DFT results

| Crystal | Space group | Functional | Calculated E_gap [eV] |
|---|---|---|---|
| Te₂SeSO₈ | Cm | r2SCAN | 3.31 |